{"formula": "Zr5Pt3Sn", "sg": "P63/mcm", "xc": "DFT-PBE", "atomic volume [Å³ per atom]": 20.4}
{"formula": "SmCd3", "sg": "I4/mmm, #139", "xc": "DFT-r2SCAN", "atomic volume [Å³ per atom]": 24.0}